Simulation summary

r2SCAN+rVV10 predicts that KLiPbCl6 in No. 163 has a D_calc of 3.08 g cm⁻³ and an E_coh of 3.01 eV/atom.
PBE gives Ba5Pb3O in No. 140 a D_calc of 6.07 g cm⁻³, an energy relative to the most stable decomposition products of 42 meV/atom, an E_coh of 3.37 eV/atom and a DOS(EF) of 1.19 per eV per atom.
r2SCAN+rVV10 gives orthorhombic PbO a D_calc of 9.64 g cm⁻³, an energy relative to the most stable decomposition products of -193 meV/atom and an E_coh of 4.24 eV/atom. In experiments on PbO (Pbcm), the density is 9.64 g/cm³ (massicot (orthorhombic)) and the cohesive energy is 3.4134 eV per atom (yellow, 0 K).
r2SCAN gives TiVMoB7 in No. 10 a D_calc of 5.23 g cm⁻³, an energy relative to the most stable decomposition products of 64 meV/atom, an E_coh of 6.47 eV/atom and a DOS(EF) of 0.23 per eV per atom.
PBE gives Ta3C2 in No. 166 a D_calc of 14.62 g cm⁻³, an E_coh of 8.65 eV/atom and a DOS(EF) of 0.27 per eV per atom.
rev-vdW-DF2 predicts that rhombohedral SbI3 in R-3 has a D_calc of 5.07 g cm⁻³ and an energy relative to the most stable decomposition products of -125 meV/atom. As measured, it has a density of 4.921 g/cm³ (trigonal).
PBE gives KSiF5 in No. 102 a D_calc of 1.52 g cm⁻³, an energy relative to the most stable decomposition products of 25 meV/atom and an E_coh of 4.73 eV/atom.
r2SCAN predicts that cubic K2MnF6 has a D_calc of 3.07 g cm⁻³, an energy relative to the most stable decomposition products of -57 meV/atom and an E_coh of 4.14 eV/atom. In the lab, it shows a density of 2.891 g/cm³ (cubic, K2PtCl6 type, X-ray diffraction).
r2SCAN predicts that Hf3V2Pt3C in No. 193 has a D_calc of 14.60 g cm⁻³, an energy relative to the most stable decomposition products of 100 meV/atom, an E_coh of 6.80 eV/atom and a DOS(EF) of 0.91 per eV per atom.
r2SCAN predicts that Ti2Re in No. 139 has a D_calc of 9.73 g cm⁻³ and an E_coh of 5.96 eV/atom.
r2SCAN+U gives CoF2 in P-3m1 a D_calc of 4.62 g cm⁻³ and an energy relative to the most stable decomposition products of 50 meV/atom. In experiments on CoF2 (P42/mnm), the density is 4.46 g/cm³ (298 K).
r2SCAN gives NaScSi2O6 in No. 15 a D_calc of 3.21 g cm⁻³, an energy relative to the most stable decomposition products of -32 meV/atom and an E_coh of 6.31 eV/atom.